DFT results

| Compound | Space group | Theory | g(E$_F$) [per eV per atom] |
|---|---|---|---|
| CaAg6Sn2 | P4/mmm | r2SCAN | 0.27 |
| MnNi6Zn5 | Cmmm | r2SCAN | 0.28 |